transition-state theory on r2SCAN+rVV10 predicts that the reaction [C4H9O3P]H* + Hf(MeCp)2Me(OMe) → [C4H9O3P]Hf(MeCp)2(OMe)* + CH4 (Hf(MeCp)2Me(OMe) = methoxo(methyl)bis(methylcyclopentadienyl)hafnium) at a full inhibitor layer of butylphosphonic acid (bound by BuPO3H2 + OH* → PC4H10O3* + H2O; 3.4 per nm²), less one molecule per cell, on amorphous SiO$_2$ surface bearing 4.1 OH groups per nm² (1.45 nm² periodic slab, gas held at 10 Pa) (remark: not checked against measurements; one patch of a glass that a learned potential made; the slab has a lower form; with estimated vibrations) has an Arrhenius activation energy for desorption of the gaseous product at 250 °C of 0.18 eV, a log10 of the pre-exponential factor for product desorption in s⁻¹ at 250 °C of 14.6 and a log10 k in s⁻¹ for the product desorption step at 250 °C of 12.9. DFT-r2SCAN gives a free-standing (111) nanofilm (thickness 1.08 nm) of RhSi (rhodium monosilicide) in P2$_1$3 (16 atomic layers thick, different top and bottom surfaces, Rh outermost on top and cut 0.81 Å above the next Si layer, current flow along [10$\bar{1}$] at 300 K, from projections on atom-centered spheres) a G$_{layer}$/G$_{total}$ (ballistic, layer 1 from the top, Rh) of 7.6 %, a G$_{layer}$/G$_{total}$ (ballistic, layer 2 from the top, Si) of 3.4 %, a G$_{layer}$/G$_{total}$ (ballistic, layer 3 from the top, Rh) of 15.7 %, a G$_{layer}$/G$_{total}$ (ballistic, layer 4 from the top, Si) of 0.7 %, a G$_{layer}$/G$_{total}$ (ballistic, layer 5 from the top, Rh) of 7.0 % and a G$_{layer}$/G$_{total}$ (ballistic, layer 6 from the top, Si) of 2.3 %. B3LYP-D4/C-PCM gives TS3 (aqueous Ti–O cleavage by HF$_2$⁻, Ti(OH)$_2$F-OTi(OH)$_3$ cluster model of TiO$_2$) (3 further explicit waters, etchant at 1 mol/L, a path on which the metal first binds the new group; at this point: Ti-O breaks) a length of the Ti–O bond to the leaving group of 2.937 Å and an imaginary frequency magnitude of 103 cm⁻¹. r2SCAN on HSE06 geometries predicts that a nearest-neighbor H$_{i}$–Va$_{O}$ pair in zircon-type hafnium(IV) silicate (charge -2, spin 1/2, about C1 symmetry, nucleus: H with 2 Hf at 1.86 to 2.02 Å, 1 Si at 2.01 Å and 1 O at 2.11 Å, part of the defect, 1.86 Å from the atom with the most spin) has an A$_{iso}$(¹H) of -8.54 MHz, a ¹H dipolar hyperfine coupling T (A∥ = a$_{iso}$ + 2T) of -5.96 MHz and a local spin population from Voronoi analysis of 0.120 electrons. LDA on r2SCAN+rVV10 geometries predicts that a free-standing brookite TiO$_2$(010) slab with 2 cation layers (indexing cell: 9.2 × 5.4 × 5.1 Å, adsorbates: none) (remark: not checked against measurements; the film left that phase as it relaxed, and what it became depends on the search; these methods wrongly put other TiO2 phases below rutile) has an energy with the rutile-structured bulk (P42/mnm) taken as zero of 692.7 meV per cation. harmonic transition-state theory on RPBE//rev-vdW-DF2 predicts that the reaction Ti(N(CH3)2)4* → Ti(CH3NCH2)(N(CH3)2)3* + H* on Al-terminated γ-TiAl(110) (remark: DFT didn't follow the whole path) has a log10 k$_b$ (s⁻¹ per site, unit coverages) at 300 °C of 5.4 and a log10 of the reaction probability per incident gas molecule at 300 °C of -25.7. HSE06-D3(BJ)//r2SCAN+rVV10 predicts that the ligand transfer F* + HCl → Cl* + HF, which hands Cl to the added Al atom (originally bonded to 5 F) on α-AlF3(01-12) with one added AlF3 unit (1.92 nm² cell) (remark: not checked against measurements) has an adsorption energy before reaction (negative if bound) of -0.96 eV, a reaction energy from the separated reactants to the separated products of 0.22 eV, a reaction energy from the separated reactants to the adsorbed products, before desorption of 0.02 eV and an energy change on desorption of the gaseous product of 0.20 eV. r2SCAN+rVV10 predicts that a 4-atom Pt cluster on TiN(111) terminated by a complete O layer at the positions of the next N layer (most stable configuration found, no reaction with the surface) (remark: this method missed its lab check; a larger cell may hold a lower, longer shape; rests on an intact structure that is metastable against reacting with the surface; an idealized termination) has an island binding energy per atom with respect to well-separated adatoms (> 0 if bound) of 1.89 eV, an energy to remove one atom from the cluster as an isolated adatom of 2.78 eV, an excess energy per atom relative to the bulk metal of 2.43 eV, an average energy per atom needed to remove all atoms of the cluster from the surface to vacuum as free atoms of 3.68 eV and a fragmentation energy into adsorbed clusters of 2 and 2 atoms of 4.29 eV. ωB97X-D3(BJ) gives gaseous SiF(OH)3 a dipole moment of 2.12 D. r2SCAN ΔSCF on r2SCAN+rVV10 geometries predicts that a surface O atom (bonded to Zn, and to Mo of the adsorbate; 0.2 Å below the adsorbate-free surface's top heavy atom) beside intact adsorbed MoF6 on amorphous InGaZnO$_4$ bearing 6.9 OH groups per square nanometer (coverage = 0.86/nm2) (remark: its lab check passed, but had no case like this; one small patch, and a learned potential made the glass; the surface is metastable, as it has a lower form; at best metastable, as a reacted form is lower; a bond of the surface opens; less sure, as electrons probably drifted into a level that the hole pulls down) has an O 1s binding energy (referenced to the vacuum level of the adsorbate-free surface, calibrated to one measured line) of 536.35 eV, an oxygen 1s core-electron binding energy shift (ΔCEBE) from the same level in the substrate of 1.80 eV and a core-hole screening contribution to the O 1s BE shift relative to the substrate signal of 0.13 eV. rev-vdW-DF2 predicts that HCOOH* → CHOH* + O* on Rh(111) precovered with 3.0 CH$_2$CHCH$_2$/nm² (surface cell area 1.01 nm²) (remark: not checked against measurements) has a reaction energy with each species adsorbed separately of 0.09 eV. r2SCAN+rVV10//rev-vdW-DF2 predicts that the sublimation 1/2 Al2(OSiMe3)2H4(s) → AlC3H11OSi(g) (molecular crystal, space group C2/c, 2 formula units per primitive cell) (remark: the same calculation in rev-vdW-DF2 missed its lab check on differences between like compounds) has a sublimation energy excluding zero-point and thermal contributions of 191.0 kJ/mol and a ΔH$_{subl}$ at 298 K (est., static energy less 2RT) of 186.0 kJ/mol. DFT-r2SCAN predicts that a nearest-neighbor H$_{i}$–F$_{i}$ pair in GaN (gallium mononitride) (charge 0, Cs symmetry, local vibrational mode: the 7th highest of 8, in a phonon gap) (remark: its lab check passed, but had no case like this) has a H→D isotope shift of the defect's harmonic vibrational frequency of -12.3 cm⁻¹, a harmonic frequency ratio r = ω(H)/ω(D) for deuterium substitution of the defect's hydrogen of 1.026 and a ν$_{harm}$(¹⁵N) − ν$_{harm}$(¹⁴N) for substitution of one N at a distance of 1.01 Å from the defect H of -9.2 cm⁻¹. ωB97M-V//ωB97X-D3(BJ) predicts that the gas-phase dissociative electron attachment e⁻ + Mo(NMe2) → Mo⁻ + NMe2 (remark: not checked against measurements) has a reaction threshold energy from thermochemistry at 0 K of 1.56 eV. DD-PBE0 on r2SCAN+rVV10 geometries predicts that a (001) superlattice of rutile TiO2 and SiO2 (1 and 1 cation planes in turn, stress-free, space group Cmmm) (remark: not checked against measurements) has a calculated VBM–CBM gap of 2.7 eV. LAK on r2SCAN geometries predicts that a Zn atom (with a share of the trapped electrons; neighbours O at 1.95 and 1.96 Å; H at 2.00 Å; nearest metal Zn at 2.46 Å; 1.44 Å from the defect) at an O vacancy holding one H (charge -1; as H on metal; the missing O was bonded to 4 Zn; nearest metals Zn at 1.4 Å, Zn at 1.6 Å, Zn at 1.8 Å, Zn at 2.2 Å and Zn at 3.6 Å) in amorphous gallium zinc oxide with an atomic Ga:Zn ratio of 1:5 (remark: such values missed their lab check; a learned potential made the glass; metals trap two of the electrons, and in HSE06 such forms are almost never as stable as charge +1) has a ⁶⁷Zn NMR quadrupolar coupling parameter C_Q of 30.6 MHz and a quadrupolar asymmetry parameter η$_Q$ of 0.59. B2GP-PLYP-D3(BJ)//ωB97X-D3(BJ) gives the gas-phase ion-pair formation e⁻ + GeMe2(OH)2 → GeMe(OH)2⁺ + CH3⁻ + e⁻ (remark: not checked against measurements) a reaction threshold energy from thermochemistry at 0 K of 10.33 eV. r2SCAN+rVV10 gives the reaction N-H* + HfCl4 → N-HfCl3* + HCl at a full inhibitor layer of benzotriazole (bound by benzotriazole + NH2* → C6H4N3* + NH3; 3.4 per nm²), less one molecule per cell, on NH$_2$/NH-terminated amorphous Si$_3$N$_4$ (4.3 NH$_2$/nm², 4.3 NH/nm²) (1.16 nm² supercell) (remark: not checked against measurements; from a constrained structure, not a true saddle; its edge-sharing tetrahedra may be unusually reactive; one patch of a glass that a learned potential made; the slab has a lower form) a ΔE‡ relative to the separated reactants of -0.08 eV, a transition-state energy relative to the adsorbed state of 1.22 eV and a ΔE$_{TS}$, inhibited minus uninhibited surface, each at its best site of 1.21 eV. RPBE//rev-vdW-DF2 predicts that decomposition of adsorbed Al(CH$_3$)$_2$ to adsorbed Al(CH$_3$) and adsorbed CH$_3$ on the Mo(110) surface (remark: this method puts whole depositions too far uphill) has a reaction energy with each species adsorbed separately of -0.60 eV. harmonic transition-state theory on optB88-vdW//rev-vdW-DF2 gives scission of SiClI$_2$* into SiI$_2$* and Cl* on the (011) face of PtSi terminated by Si (axes b < a < c) (remark: the same calculation in rev-vdW-DF2 missed its lab check on barriers; an earlier saddle may be higher; further bonds break past the saddle) a log10 k$_b$ (s⁻¹ per site, unit coverages) at 300 °C of 10.7. r2SCAN on r2SCAN+rVV10 geometries predicts that a Sn atom (in F3Sn; bonded to 3 F, and to 2 O of the surface) of reacted SnF4 (split into F3HOSn (with OH from the slab, on O) and F (on Al)) on hydroxylated α-Al$_2$O$_3$(0001) surface with 15.3 bridging OH groups per nm² (coverage = 0.73/nm2) (remark: other products may be lower) has a ground-state QTAIM charge of Sn of 2.61 e. PBE0-D3(BJ)//ωB97X-D3(BJ) gives gaseous C2H3 (name: vinyl radical) (remark: not checked against measurements) a vertical ionization potential of 9.67 eV, a vertical electron affinity (VEA) of 0.01 eV and a VDE of the anion of 1.03 eV. DD-PBE0 on HSE06 geometries predicts that a nearest-neighbor H$_{i}$–N$_{O}$ pair in m-hafnium dioxide (charge -1, spin 1/2, on the O site with 3 Hf at a mean 2.08 Å, about C1 symmetry, nucleus: Hf with 7 O at 2.08 to 2.25 Å, 3.26 Å from the atom with the most spin) (remark: this charge is never the stable one) has a local spin population from Voronoi analysis of 0.166 electrons. DFT-PBEsol gives the exchange of a solute Si atom with a neighboring Ta vacancy in Ta (elemental tantalum) in Im$\bar{3}$m (migration path of 2.86 Å, initial-to-final site vector (0.5, 0.5, 0.5) in crystal coordinates) (remark: not checked against measurements) a migration energy E$_m$ of 0.49 eV. DFT-r2SCAN gives an O vacancy near the interface of SiO$_2$ on the ±c polar faces of 4H-SiC (0.7 Å into the amorphous SiO2 from interface 2, the C face, (000-1), of 4H-SiC against SiO2, at a site bonded to 1 C + 1 Si) (remark: one site in one model; the defect moves or rebonds away from this site; the same calculation in HSE06 missed its lab check) a spacing of the (q/q−1) and (q+1/q) charge transition levels, U_eff = ε(q/q−1) − ε(q+1/q), at q = -1 of -0.59 eV. DFT-r2SCAN predicts that the Ti$_{i}$ defect in diamond (carbon) has a nearest-neighbour Ti–C distance, charge state +2 of 1.73 Å, a nearest-neighbour Ti–C distance, charge state +1 of 1.78 Å, a nearest-neighbour Ti–C distance, charge state 0 of 1.80 Å, a nearest-neighbour Ti–C distance, charge state -1 of 1.81 Å and a nearest-neighbour Ti–C distance, charge state -2 of 1.80 Å. r2SCAN-D4//ωB97X-D3(BJ) gives the exchange reaction SiF$_4$(g) + SiH$_2$Cl$_2$(g) → SiClF$_3$(g) + SiH$_2$ClF(g) (remark: not checked against measurements) a molar reaction enthalpy Δ$_r$H at T = 298 K of 10.2 kJ/mol. DD-r2SCAN gives the Mn$_{Ga}$ defect in β-gallia (Ga site with O coordination number 6 and average bond distance 2.00 Å, supercell moment 4 μB for charge 0, 5 μB for charge -1) (remark: such values missed their lab check) a relaxation energy in charge state 0, from the equilibrium geometry of charge state -1 of 1.46 eV, a Huang–Rhys factor for lattice relaxation after the charge-state change -1 → 0, evaluated in charge state 0 of 28, an effective phonon energy ħΩ in charge state 0, along the 0/-1 configuration coordinate of 49 meV, a relaxation energy in charge state -1, from the equilibrium geometry of charge state 0 of 1.53 eV, a Huang–Rhys factor for lattice relaxation after the charge-state change 0 → -1, evaluated in charge state -1 of 33 and an effective phonon energy ħΩ in charge state -1, along the 0/-1 configuration coordinate of 43 meV. r2SCAN+rVV10 gives a surface Si atom (bonded to 4 Ni and Si, and to F of the adsorbate; 0.1 Å above the adsorbate-free surface's top heavy atom; one of 3 alike) beside reacted ClF3 (split into Cl (on Si) and 3 × F (on Si)) on bare, unpassivated NiSi(010) (space group No. 62, Pnma setting, b shortest) (coverage = 0.89/nm2) (remark: the thin slab distorts; the surface is metastable, as it has a lower form; other products may be lower) a minimum Si–Ni bond length of 2.26 Å, a longest Si-Ni bond distance of 2.43 Å, a Si-Si bond distance of 2.48 Å and a bond length between surface Si and adsorbate F of 1.60 Å. r2SCAN+rVV10 predicts that single Ru atom on freestanding 1T-PtS$_2$ monolayer with one S vacancy in the top S layer (landing site when arriving from above) (remark: this method missed its lab check) has an out-of-plane position relative to the sheet centre plane of 1.40 Å. LC-ωPBE-D3(BJ)/SMD//B3LYP-D4 gives the aqueous cleavage of the Ge-N bond of Ge(OH)3-NHGe(OH)3 (a cluster model of the oxidised surface of a nitride of Ge) by water (3 further explicit waters, in pure water, an alternative to the lowest path found, associative path) (remark: this method missed its lab check) an activation free energy at 25 °C (largest rise from the reactants or any earlier minimum) of 62.6 kJ/mol. ωB97M-V//ωB97X-D3(BJ) gives gaseous SiI(NMe2)3 (name: tris(dimethylamino)iodosilane) a change in cation energy upon geometry optimization from the neutral structure of -0.58 eV.